Computed values

## ordered PbGe$_{0.5}$Si$_{4.5}$ in P3m1
DFT-HSE06 results
elastic constant C33: 168.7 GPa
elastic constant C44: 38.84 GPa
Poisson's ratio (Hill average): 0.253
longitudinal speed of sound in a polycrystal: 5.508 km/s
transverse speed of sound in a polycrystal: 3.166 km/s
elastic Debye temperature: 368.1 K

## ordered Sn$_{0.5}$Ge$_{0.2}$Si$_{0.3}$ in R3m
DFT-r2SCAN results
elastic constant C33: 120.2 GPa
elastic constant C44: 31.54 GPa
Poisson's ratio (Hill average): 0.265
Vickers hardness (empirical estimate): 4.662 GPa
longitudinal speed of sound in a polycrystal: 4.445 km/s
transverse speed of sound in a polycrystal: 2.512 km/s

## ordered ZnTe$_{0.25}$S$_{0.75}$ in P6$_{3}$mc
DFT-PBEsol results
elastic constant C33: 134.4 GPa
elastic constant C44: 25.60 GPa
highest zone-centre vibration of the computed cell: 317.3 cm⁻¹
energy of mixing from ZnS and ZnTe in the P63mc structure: 35.21 meV/atom
Poisson's ratio (Hill average): 0.309
longitudinal speed of sound in a polycrystal: 4.795 km/s

## AlInZnS$_{4}$ in I-4
DFT-HSE06 results
elastic constant C33: 62.45 GPa
elastic constant C44: 35.66 GPa
Poisson's ratio (Hill average): 0.259
longitudinal speed of sound in a polycrystal: 4.640 km/s
transverse speed of sound in a polycrystal: 2.645 km/s
elastic Debye temperature: 307.8 K

## PdNi3Ge2 in P4mm
DFT-PBEsol results
elastic constant C33: 319.1 GPa
elastic constant C44: 26.50 GPa
Drude plasma energy (mean over directions): 3.139 eV
Drude plasma energy (in the basal plane): 3.222 eV
Drude plasma energy (along c): 2.965 eV
resistivity times mean free path, ρλ (mean over directions): 27.40 10⁻¹⁶ Ω m²

## ZrNi2Si2 in I4/mmm, at 2.5 GPa
DFT-PBEsol results
elastic constant C33: 308.4 GPa
elastic constant C44: 108.2 GPa
Poisson's ratio (Hill average): 0.298
longitudinal speed of sound in a polycrystal: 6.921 km/s
transverse speed of sound in a polycrystal: 3.713 km/s
elastic Debye temperature: 521.7 K

## HgK$_{2}$GeSe$_{4}$ in I-42m
DFT-PBEsol results
elastic constant C33: 68.37 GPa
elastic constant C44: 6.93 GPa
Poisson's ratio (Hill average): 0.293
longitudinal speed of sound in a polycrystal: 2.712 km/s
transverse speed of sound in a polycrystal: 1.467 km/s
elastic Debye temperature: 162.5 K

## CdCaK$_{2}$Sb$_{2}$ in P-4m2
DFT-PBEsol results
elastic constant C33: 36.74 GPa
elastic constant C44: 9.77 GPa
Poisson's ratio (Hill average): 0.262
longitudinal speed of sound in a polycrystal: 3.246 km/s
transverse speed of sound in a polycrystal: 1.843 km/s
elastic Debye temperature: 189.0 K

## NbCo3Si4 in R3
DFT-PBEsol results
elastic constant C33: 310.2 GPa
elastic constant C44: 51.56 GPa
Poisson's ratio (Hill average): 0.361
longitudinal speed of sound in a polycrystal: 6.440 km/s
transverse speed of sound in a polycrystal: 3.004 km/s
elastic Debye temperature: 438.5 K

## Cu$_{2}$YMg in P6$_{3}$/mmc
DFT-PBEsol results
elastic constant C33: 129.3 GPa
elastic constant C44: 35.87 GPa
Poisson's ratio (Hill average): 0.316
longitudinal speed of sound in a polycrystal: 4.696 km/s
transverse speed of sound in a polycrystal: 2.435 km/s
elastic Debye temperature: 309.3 K

## CsCaAs in P4/nmm
DFT-PBEsol results
elastic constant C33: 34.46 GPa
elastic constant C44: 6.83 GPa
Poisson's ratio (Hill average): 0.277
longitudinal speed of sound in a polycrystal: 3.111 km/s
transverse speed of sound in a polycrystal: 1.727 km/s
elastic Debye temperature: 174.0 K

## Cs$_{2}$SbO$_{3}$F in I4mm
DFT-PBEsol results
elastic constant C33: 27.14 GPa
elastic constant C44: 12.23 GPa
Poisson's ratio (Hill average): 0.222
longitudinal speed of sound in a polycrystal: 3.463 km/s
transverse speed of sound in a polycrystal: 2.071 km/s
elastic Debye temperature: 259.2 K

## 2H-AuAlO2 in P63/mmc
DFT-PBEsol results
elastic constant C33: 508.2 GPa
elastic constant C44: 34.84 GPa
Poisson's ratio (Hill average): 0.326
longitudinal speed of sound in a polycrystal: 5.529 km/s
transverse speed of sound in a polycrystal: 2.811 km/s
elastic Debye temperature: 420.8 K

## CuPtZr$_{4}$ in I422
DFT-PBEsol results
elastic constant C33: 191.8 GPa
elastic constant C44: 35.08 GPa
Poisson's ratio (Hill average): 0.394
longitudinal speed of sound in a polycrystal: 4.423 km/s
transverse speed of sound in a polycrystal: 1.849 km/s
elastic Debye temperature: 233.2 K

## tetradymite-type Hf$_{2}$PTe$_{2}$
BEEF-vdW results
elastic constant C33: 28.43 GPa
elastic constant C44: 9.48 GPa
Poisson's ratio (Hill average): 0.228

## ordered Mg$_{0.75}$Cd$_{0.25}$O in P-6m2
DFT-PBEsol results
elastic constant C33: 214.8 GPa
elastic constant C44: 73.30 GPa
Poisson's ratio (Hill average): 0.350
longitudinal speed of sound in a polycrystal: 6.599 km/s
transverse speed of sound in a polycrystal: 3.169 km/s
elastic Debye temperature: 458.1 K

## AgHfSc$_{4}$ in P4/mmm
DFT-PBEsol results
elastic constant C33: 102.7 GPa
elastic constant C44: 47.88 GPa
Drude plasma energy (mean over directions): 2.999 eV
Drude plasma energy (in the basal plane): 3.305 eV
Drude plasma energy (along c): 2.267 eV
resistivity times mean free path, ρλ (mean over directions): 12.55 10⁻¹⁶ Ω m²

## HfTe in P-6m2
DFT-r2SCAN results
elastic constant C33: 207.2 GPa
elastic constant C44: 108.5 GPa
Poisson's ratio (Hill average): 0.262
longitudinal speed of sound in a polycrystal: 4.195 km/s
transverse speed of sound in a polycrystal: 2.382 km/s
elastic Debye temperature: 275.8 K

## Pt$_{3}$STe$_{5}$ in R3
rVV10 results
elastic constant C33: 44.92 GPa
elastic constant C44: 23.81 GPa
highest zone-centre vibration of the computed cell: 225.8 cm⁻¹
Poisson's ratio (Hill average): 0.274

## AlPtCoTi in I-4m2
DFT-PBEsol results
elastic constant C33: 299.6 GPa
elastic constant C44: 90.87 GPa
Poisson's ratio (Hill average): 0.332
longitudinal speed of sound in a polycrystal: 5.506 km/s
transverse speed of sound in a polycrystal: 2.759 km/s
elastic Debye temperature: 388.0 K

## SnB2TiSe6 in R-3
DFT-PBEsol results
elastic constant C33: 46.30 GPa
elastic constant C44: 21.06 GPa
Poisson's ratio (Hill average): 0.305
longitudinal speed of sound in a polycrystal: 4.029 km/s
transverse speed of sound in a polycrystal: 2.133 km/s
elastic Debye temperature: 250.8 K

## Mg$_{2}$BaP$_{2}$O$_{8}$ in P-3
DFT-PBEsol results
elastic constant C33: 102.2 GPa
elastic constant C44: 21.44 GPa
Poisson's ratio (Hill average): 0.351
longitudinal speed of sound in a polycrystal: 5.759 km/s
transverse speed of sound in a polycrystal: 2.758 km/s
elastic Debye temperature: 372.4 K

## BeKP in P-6m2
DFT-HSE06 results
elastic constant C33: 82.20 GPa
elastic constant C44: 20.77 GPa
Poisson's ratio (Hill average): 0.198
longitudinal speed of sound in a polycrystal: 6.795 km/s
transverse speed of sound in a polycrystal: 4.169 km/s
elastic Debye temperature: 498.5 K

## NiRu$_{5}$ in P-6m2
DFT-PBEsol results
elastic constant C33: 606.1 GPa
elastic constant C44: 152.4 GPa
Drude plasma energy (mean over directions): 7.071 eV
Drude plasma energy (in the basal plane): 7.557 eV
Drude plasma energy (along c): 5.983 eV
resistivity times mean free path, ρλ (mean over directions): 5.509 10⁻¹⁶ Ω m²